First-principles data

tungsten (110) surface with half a monolayer of oxygen adsorbed in three-fold hollows in a (2×1) pattern, reaction Ti(NMe2)4 → Ti(NMe2)3* + NMe2* (dissociative adsorption), 1.13 nm² supercell / rev-vdW-DF2//r²SCAN+rVV10 (remark: r2SCAN+rVV10 missed its lab check on barriers) / activation barrier relative to the adsorbed state 0.12 eV / transition state energy with respect to the isolated reactants -1.34 eV / reverse activation barrier E_a(rev) 0.83 eV / energetic span δE, max(E_j − E_i) with state j after state i 0.12 eV
Ge(110), with one F on each top Ge atom, etch step (*Ge)GeF3 + *Ge-F → *Ge + *Ge + GeF4(g) (GeF4 leaving, with a neighbour's F; once the site has reacted with 2 F2), 1.36 nm² cell / rev-vdW-DF2//r²SCAN+rVV10 (remark: r2SCAN+rVV10 missed its lab check on barriers) / activation energy 0.78 eV
adsorbate-free α-Al2O3(1-102), etch step *OH + *OH → *O + H2O(g) (H2O forming from OH and a neighbouring OH; once the site has reacted with 2 HBr), cell area 1.22 nm² / RPBE//r²SCAN+rVV10 (remark: not checked against measurements; the initial surface may have a lower form) / activation energy 1.27 eV / activation energy of the reverse reaction starting from the adsorbed products 0.11 eV
β-ZrF4 (100) surface, ligand transfer F* + Al(CH3)2(OCH3) → OCH3* + AlF(CH3)2, which hands OCH3 to a top Zr atom (originally bonded to 6 F), 1.54 nm² supercell / RPBE//r²SCAN+rVV10 (remark: r2SCAN+rVV10 missed its lab check on barriers; a higher saddle may lie on the way; a lower path may exist) / activation barrier relative to the adsorbed state 0.60 eV / TS energy relative to separated reactants -0.45 eV / activation energy of the reverse reaction, measured from the adsorbed products 0.37 eV
clean c(4×4)β-reconstructed AlAs(001) surface, reaction SiH4(g) → SiH3* + H* (dissociative adsorption) at the two atoms of one dimer (bare As and bare As), middle dimer in the block, 1.28 nm² in-plane cell / rev-vdW-DF2//r²SCAN+rVV10 (remark: r2SCAN+rVV10 missed its lab check on barriers) / energy barrier relative to the adsorbed reactants 1.54 eV / E_TS relative to the separated reactants 1.34 eV / overall barrier height, max(E_j − E_i) over all states i and later states j 1.54 eV
β-Si3N4(0001) with surface group densities of 6.0 nm⁻² for NH2 and 6.0 nm⁻² for NH, etch step (*N)2(*NH)Si(OCH3) + HF(g) + H2O(g) → (*N)2(*NH)SiF + CH3OH(g) + H2O(g) (HF replacing OCH3, with H2O as the proton's relay), cell area 1.50 nm² / HSE06-D3(BJ)//r²SCAN+rVV10 with a ωB97M-V cluster correction (remark: r2SCAN+rVV10 missed its lab check on barriers; a lower path may exist; a proton is already shared or passed in the adsorbed state) / activation barrier relative to the adsorbed reactants 1.75 eV
α-cristobalite SiO2(101) with 4.9 single Si-OH groups per nm², reaction O-GaCl2* + Sb(SiMe3)3 → O-GaCl(Sb(SiMe3)2)* + SiMe3Cl (ligand swap with a co-reactant; following O-H* + GaCl3 → O-GaCl2* + HCl; the grafted Ga is bonded to one O and one OH of the surface), 1.63 nm² supercell / ωB97M-V//r²SCAN+rVV10 (remark: not checked against measurements) / activation barrier relative to the adsorbed state 1.32 eV / transition state energy with respect to the isolated reactants -0.18 eV / reverse reaction barrier relative to the adsorbed product state 1.19 eV
otherwise bare GaN(10-10), reaction GaCl3(g) + NH2* → NH(GaCl2)* + HCl(g) (exchange with a surface group; the two bonds swap partners) at a surface Ga atom, N-H at a neighbouring site, 1.32 nm² periodic surface cell / ωB97M-V//r²SCAN+rVV10 (remark: not checked against measurements; the saddle covers only part of the step) / activation barrier relative to the adsorbed state 1.82 eV / transition state energy with respect to the isolated reactants -1.05 eV